Computed values

B(i) in Ru (at the lowest point of the migration energy curve) was studied in RPBE (remark: the same calculation in PBEsol missed its lab check), where its lowest principal value of the force dipole tensor (positive when it dilates the crystal) equals 15.9 eV, its median of the three elastic dipole tensor eigenvalues (positive when the crystal tends to expand) equals 15.9 eV and its largest principal value of the elastic dipole tensor (positive for lattice expansion) equals 18.1 eV.
gaseous Mg(NH2)(NEt2) (name: amido(diethylamido)magnesium) was studied in PBE0-D3(BJ)//ωB97X-D3(BJ) (remark: not checked against measurements), where its IE_v equals 7.18 eV, its adiabatic ionisation potential (AIP) equals 6.92 eV, its adiabatic electron affinity equals 0.26 eV and its anion VDE equals 0.98 eV.
the gas-phase dissociation SeO2Br → SeOBr + O was studied in CCSD(T)//ωB97X-D3(BJ) (remark: not checked against measurements), where its BDE(0 K) equals 2.50 eV.
tetragonal (P42/nmc) Hf0.5Zr0.5O2 (clamped to the polar phase's (111) plane at -1% biaxial strain, in its own lowest orientation, one quasi-random Hf16Zr16O64 cell) was studied in HSE06 on r2SCAN+rVV10 geometries (remark: the same calculation in r2SCAN+rVV10 missed its lab check), where its ΔE relative to the polar Pca2_1 film equals 48.5 meV per formula unit.
One N2 molecule in amorphous phase of Al2SiO5 (at one cell's limiting aperture, a ring window of 3 Al, 3 Si and 6 O atoms, centered 1.95 Å from the closest atom of the undeformed glass, nearest contact N–O 2.25 Å) was studied in r2SCAN+rVV10 (remark: not checked against measurements; a learned potential made the glass; bonds of the glass change; counted from a lower form of the glass; the top is approximate, as no saddle converged), where its E_a for diffusion (highest transition state on the easiest route through the glass vs. the most stable site) equals 2.40 eV.
Within r2SCAN+rVV10, Gd-doped, O-deficient tetragonal ZrO2 (P42/nmc) with Gd on 6.25% of cation sites and compensating vacancies on 1.56% of O sites (epitaxially strained to the (001) plane of the polar phase at -1% biaxial strain, in its own lowest-energy orientation, single Zr30Gd2O63 SQS) is found to have a cell volume divided by the number of cation sites of 33.70 Å³ and a half the trace of the in-plane stress tensor (tensile positive) of -1.9 GPa.
Within CCSD(T)//ωB97X-D3(BJ), the gas-phase ion-pair formation e⁻ + Bi(NMe2) → Bi⁺ + NMe2⁻ + e⁻ (remark: not checked against measurements; a ground state's spin is unsure; an atom's spin-orbit lowering may be too small) is found to have a thermochemical reaction threshold ΔE(0 K) of 8.26 eV.
A top In atom (originally bonded to 5 O) carrying 3 Cl and 1 PMe3 (the surface has 3 H on its O atoms) on In2O3 (bixbyite), (111) surface, no adsorbates (lateral cell area of 1.78 nm²) was studied in r2SCAN+rVV10 (remark: a state may be metastable), where its net Bader charge on the In atom equals 1.59 e, its net Bader charge of all ligands equals -1.55 e, its displacement of the In atom away from the surface equals 2.61 angstrom, its length of the shortest bond between In and a surface atom equals 2.13 angstrom and its number of remaining In–surface bonds equals 1.
amorphous In-Ga oxide (In:Ga = 1:1) was studied in r²SCAN (remark: a learned potential made the glass), where its fraction of In atoms with coordination number 4 equals 2 %, its fraction of In atoms with coordination number 5 equals 45 %, its fraction of In atoms with coordination number 6 equals 51 % and its fraction of In atoms with coordination number 7 equals 2 %.
Within rev-vdW-DF2, an ordered monolayer of the phosphonic acid C2H7O3P (R-PO(OH)2 → RPO3H* + ½ H2, R = ethyl) on pristine Mo(110) (coverage 4.77 molecules nm⁻², 1 per surface cell) (remark: not checked against measurements) is found to have a ΔE_rxn per molecule (vs uncoated surface + gas, negative if favourable) of -2.94 eV, an areal reaction energy ΔE/A (uncoated surface and gas as reference, ΔE < 0 favorable) of -14.0 eV/nm² and a bare-surface work function Φ_0 of 4.85 eV.
Within r2SCAN+rVV10, the Ag(001)/P4mm-KNbO3(001)/Ag(001) junction in short circuit (16 cation planes thick, ending in NbO2 below and KO above, fcc Ag strained to fit the film, abrupt single-domain model, polarized toward the top interface, reached by spontaneous reversal from the opposite polarity, planes counted from the interface that the polarization points away from) (remark: not checked against measurements) is found to have a layer-averaged cation Bader charge (cation layer 7) of 2.83 e, a layer-averaged cation Bader charge (cation layer 8) of 0.83 e, a layer-averaged cation Bader charge (cation layer 9) of 2.83 e, a layer-averaged cation Bader charge (cation layer 10) of 0.83 e, a layer-averaged cation Bader charge (cation layer 11) of 2.83 e and a layer-averaged cation Bader charge (cation layer 12) of 0.83 e.
Within ωB97M-V/C-PCM//B3LYP-D4, the aqueous cleavage of the Si-N bond of Si(NHSiH3)2(NH2)-NH2 (a cluster model of silicon nitride) by water (helped by H3PO4) (3 further explicit waters, etchant at 1 mol/L, associative path) (remark: this method missed its lab check) is found to have a ΔG(separated reactants → adduct IM3) at 25 °C of -5.9 kJ mol⁻¹, a Gibbs free energy of the fourth transition state (H transfer) relative to the separated reactants at 25 °C of -7.6 kJ mol⁻¹, a ΔG for forming the fourth intermediate, an adduct, from the isolated reactants at 25 °C of -27.1 kJ mol⁻¹, a ΔG of TS5 (Si–O cleavage) vs. separated reactants at 25 °C of 15.3 kJ mol⁻¹, a Gibbs free energy of the fifth intermediate (adduct) relative to the separated reactants at 25 °C of -24.5 kJ mol⁻¹ and a ΔG‡ of the Si-N bond-breaking transition state TS6 with respect to the separated reactants at 25 °C of -9.4 kJ mol⁻¹.
Within ωB97M-V/C-PCM//B3LYP-D4, the aqueous cleavage of the Si-H bond of Si(AsH2)(SiH3)(OH)-H (a cluster model of silicon with arsenic) by HF2⁻ (3 further explicit waters, etchant at 1 mol/L, associative path) (remark: this method missed its lab check) is found to have a Gibbs energy of activation at 25 °C taken as the largest increase from the reactants or any preceding minimum of 56.2 kJ mol⁻¹ and a log10 of the Eyring rate constant per bond (s⁻¹) at 25 °C and 1 M etchant of 2.9.
Within r²SCAN, an extra In atom in hydrogenated amorphous silicon nitride (SiN:H) with 20% H (charge 0, mean over cells' lowest sites) (remark: not checked against measurements; the glass is a bond-switching model; the guest binds to a flaw of the glass in some cells) is found to have a solution energy relative to bulk In of 1.85 eV and a dissolution energy with respect to a free In atom of -0.55 eV.
Within detailed balance with unit sticking on optB88-vdW//rev-vdW-DF2, cyclo[CH(SiCl3)CHCHCHCH] adsorbed on Ni-terminated δ-Ni2Si(100) (axes b < a < c) (remark: the same calculation in rev-vdW-DF2 missed its lab check on binding energies) is found to have a log10(k_des/s⁻¹) at 200 °C of -3.8, a log10(k_des/s⁻¹) at 300 °C of 0.2 and a log10(k_des/s⁻¹) at 400 °C of 2.9.
F(O) in ordered Hf0.5Zr0.5O2 (Pc) (polar orthorhombic phase, Hf and Zr in alternate (001) planes, charge 0, spin 1/2, on the O site with 1 Hf and 2 Zr at a mean 2.11 Å, about C1 symmetry, nucleus: Zr with 7 O at 2.07 to 2.22 Å, 3.33 Å from the atom with the most spin) was studied in HSE06 (remark: not checked against measurements), where its quadrupolar coupling constant of ⁹¹Zr equals 13.1 MHz and its η_Q equals 0.60.
Within r2SCAN+rVV10, a shorted MIM capacitor with a wurtzite AlN(0001) dielectric and Mo(110) electrodes (6 cation planes thick, bcc Mo strained to fit the film, abrupt single-domain model, at the interface that the polarization points away from) (remark: not checked against measurements) is found to have an out-of-plane separation Δz between the film's outermost cations and the electrode's terminating plane of 2.62 angstrom, a corrugation of the electrode plane nearest the film of 0.03 angstrom, an electrode Bader charge (half nearest the interface) of 4.26 e/nm², a mean N Bader charge (outermost N sites of the film) of -2.16 e and a furthest extent of the film's nitrogen beyond its last cation layer towards the electrode of 0.73 angstrom.
electron-impact cracking of GeCl(NH2)3 gas to Ge(NH2)3⁺ + Cl + 2e⁻ was studied in CCSD(T)//ωB97X-D3(BJ) (remark: not checked against measurements), where its thermochemical reaction threshold ΔE(0 K) equals 10.31 eV.
Within HSE06, W(Dy) in Dy2O3 (Ia-3) (substitutional 8a site bonded to 6 O, mean bond length at the site 2.28 Å, atoms exchanged with the pure elemental phases) (remark: a hybrid suits this metal reservoir poorly; the guest's 4f shell is frozen; not checked against measurements) is found to have a formation energy ΔE_f with the Fermi level at the center of the bandgap of 4.25 eV, a thermodynamically stable charge state at E_F = E_VBM + E_g/2 of 2 e, a charge-state +3 formation energy (E_F at the VB maximum) of -3.93 eV, a charge-state +2 formation energy (E_F at the VB maximum) of -1.22 eV, a charge-state +1 formation energy (E_F at the VB maximum) of 2.31 eV and a charge-state 0 formation energy (E_F at the VB maximum) of 6.45 eV.
Within HSE06 on r2SCAN geometries, an O atom (bonded to 1 In, 1 Ga and 2 Zn; 3.74 Å from the defect) at interstitial H (charge -1; as a hydroxyl; nearest metals Zn at 2.6 Å, In at 2.6 Å, In at 2.7 Å, Ga at 2.8 Å and Ga at 3.1 Å) in amorphous In-Ga-Zn-O (In:Ga:Zn = 4:2:3) (remark: such values missed their lab check; a learned potential made the glass; it may ionize in a larger cell; metals trap two of the electrons, and in HSE06 such forms are almost never as stable as charge +1) is found to have a C_Q (e²qQ/h) of ¹⁷O of -1.59 MHz.
Within r2SCAN+rVV10, pseudomorphic Re on Au(110) (remark: this method missed its lab check on wetting; includes a change of the substrate itself; a form with a torn or sheared substrate is lower) is found to have an incremental formation energy per atom of layer 1 vs. unstrained bulk metal (negative values indicate wetting) of 3.19 eV, a ΔE per atom for adding monolayer 2 from unstrained bulk metal of -0.35 eV, a first-monolayer wetting energy per unit area relative to the bulk metal (negative = wetting) of 4.30 J m⁻², an E_b per atom at 1 ML vs. free atoms (positive = bound) of 4.77 eV and an energy per atom to bury the first monolayer beneath the top substrate layer of -0.88 eV.
An Al atom (bonded to 3 O at 1.74 to 1.86 Å and 3 Ru at 2.60 to 2.73 Å; 2.1 Å into the amorphous Al2O3 from the electrode's outer plane) in a stack of a-Al2O3 with Ru(0001) top and bottom electrodes was studied in LAK ΔSCF on r2SCAN geometries (remark: atoms' shifts narrowly missed their lab check; one small model of the interface; the stack has a lower, rebuilt form; the shift's zero is unsure by a few tenths of an eV; the frozen core made Al's shifts 12% off in test molecules), where its aluminum 2p binding energy minus its average over the amorphous Al2O3 region 3 to 5.5 Å away from the metal equals -1.53 eV.
Within r2SCAN+rVV10//rev-vdW-DF2, SiHI2 adsorbed on Si-terminated hexagonal MoSi2(10-11) (remark: the same calculation in rev-vdW-DF2 missed its lab check; the surface itself rearranges; an adsorbate has partly split; some starts fell apart, so it may be short-lived) is found to have a formation energy relative to HI(g), SiH4(g) and H2(g) of -2.89 eV.
Within optB88-vdW//r2SCAN+rVV10, HfCl4 adsorbed on a full inhibitor layer of acetic acid (bound by AcOH + OH* → C2H3O2* + H2O; 3.4 per nm²) on amorphous SiO2 film surface with an areal OH density of 4.1/nm² (lateral cell area: 1.45 nm²) (remark: not checked against measurements; one patch of a glass that a learned potential made; the slab has a lower form) is found to have a molecular adsorption energy (negative if bound) of -1.37 eV.
the reaction RhCp(CO)2* → Rh(cyclo[CCHCHCHCH])(CO)2* + H* on Rh(111) precovered with 1.3 (Cp) per nm² (simulation cell of 1.57 nm² in the surface plane) was studied in harmonic transition-state theory on RPBE//rev-vdW-DF2 (remark: it may split as it lands; the barrier may be too high, as the path starts above the reactants' lowest state; may be too fast, as any rise to the separated fragments isn't counted), where its log10 of the rate constant of the forward reaction in s⁻¹ at 200 °C equals 1.8, its log10 of the rate constant of the forward reaction in s⁻¹ at 300 °C equals 3.7 and its log10 of the rate constant of the forward reaction in s⁻¹ at 400 °C equals 5.0.
An ordered monolayer of the carboxylic acid C12H22O2 (R-COOH → RCOO* + H*, R = undec-10-enyl, H* on a surface anion) on clean (111) facet of Cu2O was studied in rev-vdW-DF2 (remark: not checked against measurements; a non-stoichiometric surface may be more stable; a small difference, which magnifies errors; at one density or more, not every molecule is bonded to the surface; at one density or more, protons moved, so the layer isn't quite the equation's product; at one density or more, includes a rearrangement of the surface), where its reaction energy per additional molecule as coverage goes from 3.23 to 4.84 nm⁻² (negative if favourable) equals -1.6 eV.
a free-standing (110) film of 8 cation layers cut from polar orthorhombic (Pca21) ZrO2 (polar axis c, with 3 H2O taken up on each face per 37 Å² cell) was studied in r2SCAN+rVV10 (remark: the same calculation in HSE06 missed its lab check; sensitive to the arrangement of H; the k-mesh can miss a band edge), where its depth of the bulk valence band maximum below the average of the two surface vacuum levels equals 5.87 eV.
the gas-phase reaction CH2CHCHCCH2 → CH2CHCHCCH + H was studied in CCSD(T)//PBE0-D3(BJ), where its reaction enthalpy at 298 K equals 350.2 kJ mol⁻¹.
the As + Rb system (two neutral atoms in free space) (lowest electronic state found, relative to the separated-atom limit) was studied in scalar-relativistic PBE0 (remark: not checked against measurements), where its potential energy of interaction with the atoms 0.7 Å apart equals 612.1 eV, its potential energy of interaction with the atoms 0.8 Å apart equals 367.3 eV, its potential energy of interaction with the atoms 0.9 Å apart equals 234.0 eV, its potential energy of interaction with the atoms 1 Å apart equals 154.6 eV, its potential energy of interaction with the atoms 1.1 Å apart equals 103.9 eV and its potential energy of interaction with the atoms 1.2 Å apart equals 70.01 eV.
Within r²SCAN, layered hexagonal phase of GaN containing calcium at 4.17% and titanium at 4.17% of the cation sites, constrained to stay flat (zero external stress, random alloy modelled by one Ga44Ca2Ti2N48 SQS) (remark: not checked against measurements) is found to have a relative energy (wurtzite phase = 0) of 428.8 meV per formula unit.
SiH2(NEt2)2 adsorbed on TiN(111), with a full layer of O in the places of the next N (molecularly adsorbed at 0.68 per nm²) was studied in rev-vdW-DF2 (remark: not checked against measurements; an idealized termination; at best metastable, as a reacted form is lower in r2SCAN+rVV10; a bond of the surface opens), where its adsorption energy E_ads (negative = exothermic) equals -1.18 eV.
Within LDA on rescaled PBEsol geometries, the (430) surface plane of RuAl (Pm-3m) (vicinal of (110), no reconstruction, lowest-energy step termination at mid-range μ in PBEsol, lowest CN = 8 (Al), Al step excess of +0.5 atoms per period over bulk and terrace contributions) (remark: not checked against measurements) is found to have a surface energy (chemical potentials midway between the pure elements' limits) of 2.47 J m⁻².